Calculated properties

Q: What does DFT (r2SCAN) give for SrPtGa₂Sn (I4mm) (external pressure of 10 GPa)?
A: The lattice constant a is 4.316 Å, the lattice constant c is 10.87 Å, the density is 8.870 g/cm³, the mean distance to the nearest neighbour is 2.641 Å and the mean distance from the Sn site to its 5 nearest neighbours is 2.706 Å.